{"compound": "In1 La1 Sc1", "space_group": "No. 129", "method": "DFT-r2SCAN", "magnetic moment at the La site [μB]": 0.24, "magnetic moment at the Sc site [μB]": 0.35, "magnetic moment at the In site [μB]": -0.08}
{"compound": "Ce2 P6 Pu3 U1", "space_group": "No. 12", "method": "DFT-r2SCAN", "magnetic moment at the Ce site [μB]": 0.79, "magnetic moment at the U site [μB]": 2.20}
{"compound": "Br6 K3 Pa1", "space_group": "No. 14", "method": "r²SCAN+rVV10", "magnetic moment at the Pa site [μB]": 1.77}
{"compound": "CuCr2O7·2H2O", "space_group": "No. 14", "method": "r²SCAN+U+rVV10", "magnetic moment at the Cu site [μB]": 0.75}
{"compound": "YVW2O8", "space_group": "P2/c", "method": "r²SCAN+U", "magnetic moment at the V site [μB]": 1.61, "magnetic moment at the W site [μB]": 0.42}
{"compound": "orthorhombic perovskite EuRhO3", "method": "DFT-r2SCAN", "magnetic moment at the Eu site [μB]": 6.08, "magnetic moment at the Rh site [μB]": -0.11}
{"compound": "Ce1 Na2 Sc1 Se4", "space_group": "No. 10", "method": "r²SCAN+rVV10", "magnetic moment at the Ce site [μB]": 1.00}
{"compound": "Be2 F8 Mo1 Tl1", "space_group": "No. 148", "method": "r²SCAN+U", "magnetic moment at the Mo site [μB]": 1.78}
{"compound": "manganese disulfide (MnS2)", "space_group": "No. 227", "method": "DFT-r2SCAN", "magnetic moment at the Mn site [μB]": 3.04, "magnetic moment at the S site [μB]": -0.10, "experiment": "MnS2 (pyrite, Pa-3): ordered moment = 5 μB (for Mn)"}
{"compound": "Br6 Mg1 Np1 Rb1", "space_group": "No. 163", "method": "r²SCAN+rVV10", "magnetic moment at the Np site [μB]": 3.76}
{"compound": "Co1 Ni1 Pt2", "space_group": "No. 123", "method": "DFT-r2SCAN", "magnetic moment at the Co site [μB]": 2.19, "magnetic moment at the Ni site [μB]": 0.97, "magnetic moment at the Pt site [μB]": 0.39}
{"compound": "Co6 Mn5 Si1", "space_group": "No. 71", "method": "DFT-r2SCAN", "magnetic moment at the Si site [μB]": -0.10}
{"compound": "CsPuSiS4", "space_group": "P-1", "method": "r²SCAN+rVV10", "magnetic moment at the Pu site [μB]": 4.76}
{"compound": "Cl8 Cr1 Ge2 Rb1", "space_group": "No. 147", "method": "r²SCAN+U+rVV10", "magnetic moment at the Cr site [μB]": 2.72}
{"compound": "Cl6 Cr1 Na1 Sc1", "space_group": "No. 15", "method": "r²SCAN+U+rVV10", "magnetic moment at the Cr site [μB]": 3.46}
{"compound": "Cd2 Cu1 F9 Tl3", "space_group": "No. 12", "method": "DFT-r2SCAN", "magnetic moment at the Cu site [μB]": 0.78}
{"compound": "Ce3 Ge1 Rb3 S8", "space_group": "No. 166", "method": "r²SCAN+rVV10", "magnetic moment at the Ce site [μB]": 0.40}
{"compound": "Ce2ONS", "space_group": "P3m1", "method": "DFT-r2SCAN", "magnetic moment at the N site [μB]": -0.06}
{"compound": "Ni1 O8 Se2 Sr1", "space_group": "No. 148", "method": "r²SCAN+U", "magnetic moment at the Ni site [μB]": 1.73}
{"compound": "Ge1 La3 P1", "space_group": "No. 59", "method": "r²SCAN+rVV10", "magnetic moment at the Ge site [μB]": -0.03}
{"compound": "EuPS3", "space_group": "P21/c", "method": "DFT-r2SCAN", "magnetic moment at the Eu site [μB]": 6.87}
{"compound": "O7 P2 W1", "space_group": "No. 4", "method": "r²SCAN+U", "magnetic moment at the W site [μB]": 0.96}
{"compound": "Rb3NaPa3Se8", "space_group": "R-3m", "method": "r²SCAN+rVV10", "magnetic moment at the Pa site [μB]": 0.95}
{"compound": "Ba2 Eu1 O6 Pt1", "space_group": "No. 225", "method": "DFT-r2SCAN", "magnetic moment at the Eu site [μB]": 5.89, "magnetic moment at the Pt site [μB]": -0.34, "magnetic moment at the O site [μB]": -0.11}
{"compound": "Ni5Al", "space_group": "C2/m", "method": "DFT-r2SCAN", "magnetic moment at the Al site [μB]": -0.03}
{"compound": "Pu3As2O2", "space_group": "C2/m", "method": "DFT-r2SCAN", "magnetic moment at the As site [μB]": -0.21, "magnetic moment at the O site [μB]": -0.07}
{"compound": "Hf3FeCo8", "space_group": "R3m", "method": "DFT-r2SCAN", "magnetic moment at the Fe site [μB]": 3.13}
{"compound": "As2 Ba1 Cr1 Ni1", "space_group": "No. 119", "method": "DFT-r2SCAN", "magnetic moment at the Cr site [μB]": 2.74, "magnetic moment at the Ni site [μB]": -0.70, "magnetic moment at the As site [μB]": -0.15}
{"compound": "B4 O12 Sc3 Yb1", "space_group": "No. 2", "method": "DFT-r2SCAN", "magnetic moment at the Yb site [μB]": 0.94}
{"compound": "Co1 Ir1 Si1 Ti1", "space_group": "No. 216", "method": "DFT-r2SCAN", "magnetic moment at the Ti site [μB]": 0.13, "magnetic moment at the Co site [μB]": 1.66, "magnetic moment at the Ir site [μB]": 0.22, "magnetic moment at the Si site [μB]": 0.04}
{"compound": "Fe1 Ge1 N1 U1", "space_group": "No. 129", "method": "DFT-r2SCAN", "magnetic moment at the U site [μB]": 1.20, "magnetic moment at the Fe site [μB]": 2.75, "magnetic moment at the Ge site [μB]": -0.12, "magnetic moment at the N site [μB]": -0.12}
{"compound": "Ce3 Mn2 N3 P2", "space_group": "No. 139", "method": "DFT-r2SCAN", "magnetic moment at the Mn site [μB]": 1.90, "magnetic moment at the P site [μB]": -0.04}